Calculated properties

hexagonal BaAg<sub>5</sub>(0001)/cubic CaSe(100)
functional: r2SCAN+rVV10
remark: this method failed a lab check: work of separation
interfacial work of separation: 0.725 J/m2

Er<sub>3</sub>Si<sub>5</sub>/GaP(110) interface
functional: r2SCAN with HSE06 band edges
remark: this method failed a lab check: a barrier's change between two contacts on one III–V crystal; this method failed a lab check: a barrier's change between two nitrides or other such compounds on Si or Ge; 4f levels left out
φ<sub>Bn</sub>: 1.12 eV
φ<sub>Bp</sub>: 1.12 eV

cubic HfRu(110)/monoclinic B<sub>4</sub>C(010)
functional: r2SCAN+rVV10
remark: this method failed a lab check: work of separation
interfacial work of separation: 4.19 J/m2

Fm-3m BaSe(100) on R-3m Ba3P2O8(0001)
functional: r2SCAN+rVV10 with HSE06 band edges
VBO (BaSe − Ba<sub>3</sub>P<sub>2</sub>O<sub>8</sub>): 1.79 eV
CBO (BaSe − Ba<sub>3</sub>P<sub>2</sub>O<sub>8</sub>): -2.60 eV

tetragonal CuAlS<sub>2</sub>(101) with a trigonal SnS<sub>2</sub>(0001) overlayer
functional: r2SCAN+rVV10 with HSE06 band edges
VBO (SnS<sub>2</sub> − CuAlS<sub>2</sub>): -1.15 eV
CBO (SnS<sub>2</sub> − CuAlS<sub>2</sub>): -2.00 eV

NaSbO3/PbZr0.25Ge0.75O3 on LSAT(001)
functional: a dielectric-dependent hybrid with spin–orbit coupling
remark: this method failed a lab check: barrier for electrons
CBO (PbZr<sub>0.25</sub>Ge<sub>0.75</sub>O<sub>3</sub> − NaSbO<sub>3</sub>): 1.32 eV

cubic ZnS(110) contacted by hexagonal YSi<sub>2</sub>(10-10)
functional: r2SCAN+rVV10 with HSE06 band edges
remark: this method failed a lab check: a barrier's change between two metals on one substrate
φ<sub>Bn</sub>: 1.68 eV
φ<sub>Bp</sub>: 1.72 eV

trigonal La<sub>2</sub>O<sub>3</sub>(01-11)/tetragonal LuPO<sub>4</sub>(100), lattice match 2
functional: r2SCAN+rVV10
interfacial work of separation: 1.33 J/m2
minimum distance across the interface d<sub>min</sub>: 2.09 Å
dipole-induced potential shift at the interface: -1.32 eV